Computed values

Within r²SCANh, BaSnO2 (P21/c) is found to have an E_f of -2.19 eV per atom. Ti2SnO6 (Pbcn) (spin-restricted) was studied in r2SCAN, where its E_f equals -2.82 eV per atom. Within r2SCAN, cubic perovskite TlMgF3 is found to have an E_f of -3.07 eV per atom. Within HSEsol, Sr8Ca15YSb16 (Cm) is found to have an E_f of -1.16 eV per atom. When FePO4 (Pnma) is measured, the formation enthalpy is -299.6 kcal/mol, or -2.165 eV/atom (heterosite). Within r²SCAN+U, olivine FePO4 is found to have an E_f of -2.19 eV per atom. Within r2SCAN, Sc6Se5 (C2/m) is found to have an E_f of -1.61 eV per atom. Within r²SCAN+U, Ca5Y3Mn3Ti5O24 (P1) is found to have an E_f of -3.29 eV per atom. La2Pt3GaSi4 (Ibam) was studied in r2SCAN, where its E_f equals -1.06 eV per atom. Within r2SCAN, GaNb3O9 (Pmc21) is found to have an E_f of -2.65 eV per atom. Within r²SCANh, Al32Ge16SeS15 (P-4) is found to have an E_f of -0.52 eV per atom. TiPt2Cu (I4/mmm) was studied in r2SCAN, where its E_f equals -0.82 eV per atom. LuAu3 (Pmmn) was studied in r2SCAN, where its E_f equals -0.72 eV per atom. Within PBEsol, Sc3SbSe2 (C2/c) is found to have an E_f of -1.44 eV per atom. Zr2O (Pbcn) was studied in r2SCAN, where its E_f equals -1.98 eV per atom. IO3 (P-1) was studied in r²SCAN+D4, where its E_f equals -0.13 eV per atom. NaPrSe2 (R-3m) was studied in r2SCAN, where its E_f equals -1.96 eV per atom. Sc3AlO6 (R3) was studied in r2SCAN, where its E_f equals -3.65 eV per atom. Nb5Se (Cmmm) (spin-restricted) was studied in r2SCAN, where its E_f equals -0.14 eV per atom. Ta4Nb2Fe7 (R-3m) was studied in r2SCAN, where its E_f equals -0.07 eV per atom. Nd5AgTe4 (I4/m) was studied in r2SCAN, where its E_f equals -1.40 eV per atom. Within HSE06+D3, WN16S15F48 (Cm) is found to have an E_f of -0.91 eV per atom. Within r2SCAN, Mg3Ag3Au2 (Pmmm) is found to have an E_f of -0.33 eV per atom. Mg3MoO6 (R3) was studied in r²SCANh, where its E_f equals -2.63 eV per atom. BaLaH5 (I41md) was studied in r2SCAN, where its E_f equals -0.65 eV per atom. Zn16Si7CO40 (Cm) was studied in r2SCAN, where its E_f equals -1.78 eV per atom. K2PbO2 (P-1) was studied in r2SCAN, where its E_f equals -1.41 eV per atom. Al7W8TcO32 (Cm) was studied in r²SCANh, where its E_f equals -2.59 eV per atom. Tl2HfSe3 (P21/m) was studied in r²SCAN+rVV10, where its E_f equals -1.03 eV per atom. HfZrC (C2/m) was studied in r2SCAN, where its E_f equals -0.72 eV per atom. CuMg2AlSe4 (I-4) was studied in r2SCAN, where its E_f equals -1.10 eV per atom. Gd3B2N4 (Immm) was studied in r2SCAN, where its E_f equals -1.55 eV per atom. Within r2SCAN, Sc7NbV8O32 (C2) is found to have an E_f of -3.06 eV per atom.